Task: estimate the r²SCAN+rVV10 result for Hg(ClO4)2·6H2O (P-3m1).
Answer: field gradient Vzz (Hg) -2.67 ×10²¹ V/m², field gradient's asymmetry (Hg) 0.00, quadrupole coupling size (Hg) 25.0 MHz and highest NQR line (Hg) 12.5 MHz